CaRh3B2 (P6/mmm) was studied in r²SCAN, where its maximum ρλ over the transport axes equals 27.7 ×10⁻¹⁶ Ω m².
monoclinic ZnSr6N (C2/m) was studied in r2SCAN+rVV10, where its maximum ρλ over the transport axes equals 56.2 ×10⁻¹⁶ Ω m² and its current spin polarisation P equals 0.0 %.